Computed values

Compound & System & Functional & Remark & Mean energy of the lowest majority-spin Mo d level in the conduction band (above the valence band edge) [eV] & Bottom of the lowest majority-spin Mo d level in the conduction band (above the valence band edge) [eV] & Top of the lowest majority-spin Mo d level in the conduction band (above the valence band edge) [eV] & Lowest majority-spin Mo d-level occupancy in the CB [%] & Share on Mo of the lowest majority-spin Mo d level in the conduction band [%] \\
\hline
ZnO (P63mc) with Mo on 6.25% of the Zn sites (2.6×10²¹ cm⁻³) & periodic array of neutral dopants, at the undoped r2SCAN lattice, no spin-orbit coupling & HSE06 on r2SCAN geometries & not checked against measurements; its carriers are neither clearly free nor bound & 3.73 & 3.55 & 4.12 & 97 & 64 \\